Computed values

vdW-DF3-opt2 predicts that Ni2CuPb (I4/mmm, no. 139) has a density of states within about 0.2 eV of the Fermi energy of 0.618 states/eV per atom and a mean magnitude of the group velocity on the Fermi surface of 4.824 10⁵ m/s. HSE06 gives CsZnTlF4 (I4mm, no. 107) a CBM effective mass of 0.59 m_0. r2SCAN predicts that LaZnGa (Imm2) has a ΔEf of -0.61 eV per atom. LDA predicts that La3AlC (Pm-3m, no. 221) has an average volume per atom of 26.9 Å³/atom.